formula	space group	system	method	HSE06+SOC band gap of the bands used [eV]
2H-LiTaSe₂	-	temperature: 300, bands: hse06, carriers: holes, doping: 19	r²SCAN's bands fitted to HSE06's (with spin-orbit coupling)	1.09
YCdSbTe	P3m1, no. 156	temperature: 900, bands: hse06, carriers: holes, doping: 19	r²SCAN's bands fitted to HSE06's (with spin-orbit coupling)	0.84
MoO₃	I23, no. 197	temperature: 900, bands: hse06, carriers: electrons, doping: 19	r²SCAN's bands fitted to HSE06's (with spin-orbit coupling)	2.78
Se₂S	C2, no. 5	temperature: 600, bands: hse06, carriers: electrons, doping: 19	r²SCAN's bands fitted to HSE06's (with spin-orbit coupling)	2.03
Zn₂WO₄	C2/c, no. 15	-	r²SCAN's bands fitted to HSE06's (with spin-orbit coupling)	1.83
monoclinic As₂Te₃	-	temperature: 300, bands: hse06, carriers: holes, doping: 19	r²SCAN's bands fitted to HSE06's (with spin-orbit coupling)	0.58
BiCuTe2	P3m1	temperature: 300, bands: hse06, carriers: holes, doping: 19	r²SCAN's bands fitted to HSE06's (with spin-orbit coupling)	0.09
half-Heusler ZrPtSn	-	temperature: 300, bands: hse06, carriers: holes, doping: 19	r²SCAN's bands fitted to HSE06's (with spin-orbit coupling)	1.18
ZnAl2SnAs4	I-4	temperature: 300, bands: hse06, carriers: electrons, doping: 19	r²SCAN's bands fitted to HSE06's (with spin-orbit coupling)	1.43
MgCdSn2O6	R3	temperature: 300, bands: hse06, carriers: electrons, doping: 19	r²SCAN's bands fitted to HSE06's (with spin-orbit coupling)	3.54
KNa3InGa3BiSb15	Pm	-	r²SCAN's bands fitted to HSE06's (with spin-orbit coupling)	0.51
Li₅BaYCdBi₂Sb₂	P3m1, no. 156	temperature: 600, bands: hse06, carriers: electrons, doping: 19	r²SCAN's bands fitted to HSE06's (with spin-orbit coupling)	0.18